DFT results

DFT (r2SCAN) run on a-In–Ga–Zn–O with cation ratio In:Ga:Zn = 1:2:1, Ga atom (bonded to 5 O; 3.95 Å from the defect) at an O vacancy holding one H (charge +1; as H on metal; the missing O was bonded to 3 Ga; nearest metals Ga at 1.9 Å, Ga at 2.3 Å, Ga at 2.3 Å, Zn at 2.5 Å and Ga at 3.4 Å) (remark: such values missed their lab check; a learned potential made the glass) finished: NQCC C_Q for Ga-71 = 20.2 MHz, asymmetry parameter of the nuclear quadrupole interaction = 0.70